{"formula": "(0001) surface of β-Si3N4 bearing 6.0 NH2 and 6.0 NH per square nanometer", "case": "band of the antisymmetric N-H stretch of NH2 bonded to Hf and Si (one mode per cell) at the reacting site after the step N-Hf(NH2)(NMe2)2* + NH3 → N-Hf(NH2)2(NMe2)* + HNMe2 (earlier: Hf(NMe2)4 binds at N-H and loses NMe2 as HNMe2, then NH3 replaces the grafted group's NMe2 with NH2, releasing HNMe2), 1.5 nm² cell", "xc": "rev-vdW-DF2", "remark": "the product may have lower forms", "mean bond length ⟨r⟩ of the stretching bonds [Å]": 1.025}
{"formula": "α-cristobalite SiO2(101) with 4.9 single silanols per nm²", "case": "band of the O-H stretch of hydrogen-bonded OH bonded to Si (the higher in wavenumber of 2 such; one mode per cell) at the reacting site after the step Hf-O-H* + GaMe3 → Hf-O-GaMe2* + CH4 (earlier: HfCl4 binds at O-H and loses Cl as HCl, then H2O replaces the grafted group's Cl with OH, releasing HCl (three times)), 1.6 nm² cell", "xc": "rev-vdW-DF2", "remark": "the product may have lower forms", "mean bond length ⟨r⟩ of the stretching bonds [Å]": 0.992}
{"formula": "bare amorphous InGaZnO4", "case": "band of the antisymmetric C-H stretch of CH3 bonded to two Zn (the higher in wavenumber of 2 such; one mode per cell) at the reacting site after the step AlMe2* → AlMe* + Me* (earlier: AlMe3 monomer dissociates at its bond to Me), 1.2 nm² cell", "xc": "rev-vdW-DF2", "remark": "one small patch, and a learned potential made the glass; the product may have lower forms", "mean bond length ⟨r⟩ of the stretching bonds [Å]": 1.101}